Computed values

Calculations on a Si dangling bond (backed by two O and one Si) with Sb in place of the Si near the interface of SiO2 on Si0.75Ge0.25(110) strained to Si (at a depth of 1.4 Å in amorphous SiO₂ from interface 1) with HSE06 (remark: one site in one model; not checked against measurements) yield a passivation reaction energy (negative if exothermic) exchanging atoms with rhombohedral Sb and Si (Fermi level at mid-gap of Si0.75Ge0.25) of 1.16 eV.